Simulation summary

Crystal & System & Functional & Remark & Result \\
\hline
W (110), bare & reaction Ru(EtCp)2 → Ru(EtCp)* + EtCp* (Ru(EtCp)2 = bis(ethylcyclopentadienyl)ruthenium) at a full inhibitor layer of acetic acid (bound by AcOH → C2H3O2* + ½ H2; 7.4 per nm²), less one molecule per cell,, 1.48 nm² surface unit cell & rev-vdW-DF2//r²SCAN+rVV10 & not checked against measurements; from a constrained structure, not a true saddle; the inhibitors move aside, over an unknown barrier & transition-state energy relative to the separated reactants 9.39 eV; activation energy E$_a$ referenced to the adsorbed state 9.75 eV; ΔE$_{TS}$, inhibited minus uninhibited surface, each at its best site 12.28 eV \\
amorphous SiO$_2$ with 4.1 OH/nm² & reaction O-[C3H9Si]* + Ir(acac)3 → O-Ir(acac)2* + [C3H9Si]acac (Ir(acac)3 = tris(acetylacetonato)iridium) at a full inhibitor layer of (dimethylamino)trimethylsilane (bound by SiMe3(NMe2) + H* → SiC3H9* + C2H7N; 2.8 per nm²), less one molecule per cell,, 1.45 nm² surface unit cell & optB88-vdW//r²SCAN+rVV10 & not checked against measurements; a higher saddle may lie on the way; one patch of a glass that a learned potential made; the slab has a lower form & transition-state energy relative to the separated reactants 1.97 eV; activation energy E$_a$ referenced to the adsorbed state 3.11 eV \\
Ru (0001), bare & reaction Ru(dmbd)(CO)3 → Ru(dmbd)(CO)2* + CO* (Ru(dmbd)(CO)3 = tricarbonyl(2,3-dimethylbutadiene)ruthenium) at a full inhibitor layer of trimethoxy(propyl)silane (bound by Si(nPr)(OMe)3 → SiC6H15O3* + ½ H2; 1.9 per nm²), less one molecule per cell,, 1.57 nm² surface unit cell & optB88-vdW//r²SCAN+rVV10 & not checked against measurements; from a constrained structure, not a true saddle & transition-state energy relative to the separated reactants -3.36 eV \\
amorphous Al2O3 with 7.2 OH per nm² & reaction O-H* + Ru(EtCp)2 → O-Ru(EtCp)* + EtCpH (Ru(EtCp)2 = bis(ethylcyclopentadienyl)ruthenium) at a full inhibitor layer of bis(dimethylamino)dimethylsilane (bound by SiMe2(NMe2)2 + H* → SiC4H12N* + C2H7N; 1.8 per nm²), 1.11 nm² cell & HSE06-D3(BJ)//r²SCAN+rVV10 & not checked against measurements; one patch of a glass that a learned potential made; the slab has a lower form & transition-state energy relative to the separated reactants 2.98 eV; activation energy E$_a$ referenced to the adsorbed state 3.75 eV; ΔE$_{TS}$, inhibited minus uninhibited surface, each at its best site 2.03 eV; ΔE, separated reactants → adsorbed products 2.63 eV; net reaction energy with reactants and products at infinite separation 3.15 eV \\
bare TiN(100) surface & reaction WCl5 → WCl4* + Cl* at a full inhibitor layer of acetic acid (bound by AcOH → C2H3O2* + ½ H2; 5.6 per nm²), 1.78 nm² surface unit cell & optB88-vdW//r²SCAN+rVV10 & not checked against measurements; a higher saddle may lie on the way & transition-state energy relative to the separated reactants 1.57 eV; ΔE$_{TS}$, inhibited minus uninhibited surface, each at its best site 6.03 eV \\
amorphous HfO$_2$ with 6.7 OH/nm² & reaction O-H* + HfCl4 → O-HfCl3* + HCl at a full inhibitor layer of CF3COOH (bound by CF3COOH + OH* → C2O2F3* + H2O; 4.2 per nm²), less one molecule per cell,, 1.19 nm² surface unit cell & rev-vdW-DF2//r²SCAN+rVV10 & not checked against measurements; from a constrained structure, not a true saddle; one patch of a glass that a learned potential made; the products lie above the transition state & transition-state energy relative to the separated reactants 0.12 eV; ΔE$_{TS}$, inhibited minus uninhibited surface, each at its best site 1.43 eV \\
amorphous Si$_3$N$_4$ film surface with NH$_2$ and NH site densities of 4.3 and 4.3 nm⁻², respectively & reaction [CHO2]* + MoCl5 → Cl* + [CHO2]MoCl4 at a full inhibitor layer of HCOOH (bound by HCOOH + NH2* → CHO2* + NH3; 4.3 per nm²), less one molecule per cell,, 1.16 nm² surface unit cell & optB88-vdW//r²SCAN+rVV10 & not checked against measurements; an unconfirmed saddle; its edge-sharing tetrahedra may be unusually reactive; one patch of a glass that a learned potential made; the slab has a lower form & transition-state energy relative to the separated reactants 0.33 eV; activation energy E$_a$ referenced to the adsorbed state 1.67 eV \\
Si$_{44}$N$_{62}$H$_{26}$ model of a-SiN:H with 20% hydrogen content & reaction Si-N + H2 → Si-H + H-N of one molecule with one Si-N bond, representative scissile bond of 1.71 Å, attacked Si center 4-fold coordinated by N, departing N 3-fold by Si, angled 117° and 126° from that bond & PBE0-D3(BJ) on r²SCAN+rVV10 geometries & barely checked against measurements; the glass is a bond-switching model; probably about 0.2 eV too low, to judge by coupled cluster on molecules; the attacked bond doesn't fully break & reaction barrier measured from the free molecule and the empty glass 2.47 eV; activation energy relative to the molecule's lowest-energy state next to the bond 2.44 eV \\